## cesium iron pyrophosphate (P2₁/c, No. 14)
r2SCAN+U and HSE06 results
vibrational frequency with the highest IR intensity: 1127 cm^-1
intensity of the strongest infrared line: 2230 km/mol
total IR intensity: 9961 km/mol
maximum polar-mode LO frequency ωLO: 1252 cm^-1

## BaSe2 (C2/c), holes
r2SCAN+SOC results
remark: The undoped crystal's own electrons and holes change the coefficient by 10 μV/K or more up to 10¹⁹ per cm³ at 900 K, and the second set's often at heavier doping and lower temperature too. Those values, of which some even have their sign reversed, hang on the gap, and on giving electrons and holes the same relaxation time. r2SCAN usually makes a gap too narrow. HSE06 gives these bands a gap of 1.58 eV
600 K Seebeck coefficient when doped to 1e+18 carriers per cubic centimeter: 718 uV/K
600 K Seebeck coefficient when doped to 1e+19 carriers per cubic centimeter: 523 uV/K
600 K Seebeck coefficient when doped to 1e+20 carriers per cubic centimeter: 326 uV/K
600 K Seebeck coefficient when doped to 1e+21 carriers per cubic centimeter: 134 uV/K

## La₂BiO₅ (C2, No. 5)
r²SCAN results
ΔHf: -2.70 eV atom⁻¹

## MnFeTi₂O₆ (P1, No. 1)
PBEsol+U results
remark: signs depend on the cell's orientation
piezoelectric stress coefficient e31: 0.07 C/m²
piezoelectric stress coefficient e32: -0.04 C/m²
piezoelectric stress coefficient e33: 0.05 C/m²
piezoelectric stress coefficient e34: -0.01 C/m²
piezoelectric stress coefficient e35: -0.11 C/m²
piezoelectric stress coefficient e36: -0.03 C/m²